First-principles data

1. Ba1 Pt4 Si4 (I4/m, #87), (0 0 1) slab, slab thickness = 9.2 Å: optB88-vdW density of states within about 0.2 eV of the Fermi level 0.366 states/eV per atom
2. Rh1 Sc3 Si2 Y3 (P-62m, #189): r²SCAN density of states within about 0.4 eV of the Fermi level 1.028 states/eV per atom
3. Au5 Cu1 (P-62m, #189), Ag-for-Au substitution (AgAu) (next to 9 Au and 3 Cu), 1/30 substitution: r2SCAN-L density of states within about 0.4 eV of the Fermi level 0.317 states/eV per atom
4. Cl6 In2 Na1 Sc1 (R3, #146), Cd-for-In substitution (CdIn) (site 2 of 2), 1/8 substitution: HISS (remark: doubtful) calculated widest gap near the Fermi level 1.825 eV
5. CoAsO4 (C2/m): r2SCAN+D3(BJ) volume 10.3 Å³/atom
6. TcP3 (Pnma): PET-OMat-S (machine-learned potential) volume 15.5 Å³/atom
7. O8 Si1 Sn6 (F-43m, #216), Bi-for-Sn substitution (BiSn), Bi doping level: 8.33%: WC (remark: doubtful) net spin moment of the cell 0.333 μB, largest spin moment on one atom 0.026 μB
8. Cu1 O8 P2 Sr2 (C2/m, #12), neutral O vacancy (VO) (site 1 of 3), periodic cell with 26 atoms: HSEsol (remark: not the ground state) calculated gap between filled and empty levels 2.060 eV, net spin moment of the cell 2 μB, largest spin moment on one atom 0.730 μB
9. La3 Sn3 Y2 (P6_3/mcm, #193), Cd-for-Sn substitution (CdSn), 1/12 substitution: HSE density of states within about 0.4 eV of the Fermi level 0.743 states/eV per atom
10. Hf6 Sb2 V1 (P31m, #157): r²SCAN lattice constant a 7.674 Å, lattice constant c 3.721 Å
11. SnSbTe3 (P21/m): GGA-PBEsol (remark: doubtful: it includes the strain energy of another functional's geometry) formation energy -0.16 eV/atom
12. Al3 Ti2, slab cut parallel to the (100) plane, film thickness ~8 Å, {110}-oriented with respect to the parent cubic axes, Mg in place of the outermost Al: GGA-PBEsol work function 3.46 eV
13. ordered Ge0.25Si0.75 (Pmmn, #59), (1 0 0) slab, 11.7 Å thick hydrogen-passivated film: r²SCAN ionization energy 4.71 eV
14. Ti3Ir (Fm-3m), (110) surface, 8.8 Å film: HSE density of states within about 0.2 eV of the Fermi level 0.948 states/eV per atom
15. La2 Nb2 O5 S2 (I4/mmm, #139), N-for-O substitution (NO) (4-fold site), N doping level: 20%: r2SCAN+D3(BJ)-ATM density of states within about 0.4 eV of the Fermi level 0.246 states/eV per atom
16. Rh5 Ru7 (P-6m2, #187): PBEsol+SOC density of states within about 0.4 eV of the Fermi level 1.037 states/eV per atom
17. Cr1 H6 Rb3 (Fm-3m, #225), Sr-for-Rb substitution (SrRb) (12-fold site), 1/12 substitution: PBEsol+DMFT largest lasting moment of a d shell in the paramagnet 3.300 μB, largest instantaneous moment of a d shell 3.486 μB
18. Al1 N2 Y1 (Pna2_1, #33), (0 1 0) slab, slab thickness = 14.0 Å: r²SCAN electron affinity 1.50 eV
19. Hf3TiSe8, sheet: WC calculated widest gap near the Fermi level 0.210 eV, calculated gap between filled and empty levels 0.210 eV
20. Ag12 Ga1 Sn3 (P4/mmm, #123), neutral Ag vacancy (VAg) (site 5 of 5), 32-site supercell, all Δμ = 0 relative to the elemental phases: PET-OMAD-S (machine-learned potential) formation energy 0.54 eV
21. C5 Hf1 W1 Zr3 (R3m, #160), neutral Hf antisite on the Zr site (HfZr) (site 2 of 3), 30-site supercell, all Δμ = 0 relative to the elemental phases: LDA (remark: doubtful: it includes the strain energy of another functional's geometry) formation energy -0.19 eV
22. Mg1 Ti5 (P-6m2, #187), (11-20) slab, slab thickness = 8.8 Å: HISS calculated band gap 0.00 eV
23. CaAg2Zn9 (C2/m), neutral Zn vacancy (site 3 of 3), 36-atom cell, from the pure elements: PET-OMat-S (machine-learned potential) (remark: doubtful: a label or description may not fit the structure that was computed) formation energy -0.01 eV
24. Ga1 Sc2 Sn3 (I4_1/amd, #141), (0 0 1) slab, slab thickness = 22.6 Å: GGA-PBEsol density of states within about 0.2 eV of the Fermi level 0.544 states/eV per atom
25. As1 Ni1 Sc2, slab cut parallel to the (010) plane, approximately 9 Å thick, indexed in the ordered unit cell, with Au on the outermost Ni sites: HSE net magnetic moment 0.10 μB/atom
26. RhPt3 (I4/mmm): HSE density of states within about 0.2 eV of the Fermi level 1.323 states/eV per atom, mean Fermi velocity 4.020 10⁵ m/s
27. Al2 Ir3 Mn1 (P-3m1, #164), (10-10) slab, slab thickness = 7.3 Å: optB88-vdW work function 4.67 eV
28. Pd1 Ru1 Sc2 (P4/mmm, #123): HSE density of states within about 0.4 eV of the Fermi level 0.258 states/eV per atom
29. Bi1 Li1 Sr1 (Pnma, #62), (1 0 0) slab, slab thickness = 8.1 Å: WC (remark: doubtful: the cells may differ in a second way, such as a distortion that only some of them made, so their differences needn't come from the stated change) calculated smallest direct gap 0.467 eV
30. Ag2 Cu4 F1 O7 (C2, #5), long dopant–dopant distance: GGA-PBEsol density of states within about 0.4 eV of the Fermi level 0.483 states/eV per atom, interaction energy of the pair (negative for attraction) -0.166 eV
31. Al1 Ti2 (P-62m, #189), neutral Ti antisite on the Al site (TiAl), supercell size: 36 atoms, chemical potential limit: Al-rich: SG4 (remark: doubtful: it includes the strain energy of another functional's geometry) formation energy 0.92 eV
32. H1 La1 O1 (R-3m, #166), (11-20) slab, slab thickness = 6.0 Å: GGA-PBEsol surface energy 0.90 J/m2